## otherwise adsorbate-free GaAs(110) surface, reaction CH3* + H* → CH4(g) (recombinative desorption) at two bonded surface atoms (Ga-CH3 and Sb-H), in-plane supercell area 1.35 nm²
rev-vdW-DF2//r2SCAN+rVV10 results
remark: not checked against measurements
ΔE_rxn (separated products): -0.58 eV
energy of reaction to the adsorbed products (desorption not included): -0.72 eV
energy of desorption of the gaseous product: 0.14 eV

## otherwise H-covered Ge(110), reaction PH2* + H* → PH* + H2(g) (elimination from an adsorbed fragment; the group's H leaves with the other site's H) at two bonded surface atoms (Ge-PH2 and Ge-H), 1.36 nm² cell
HSE06-D3(BJ)//r2SCAN+rVV10 results
remark: not checked against measurements
reaction energy to separated products at the most favorable site found: 1.66 eV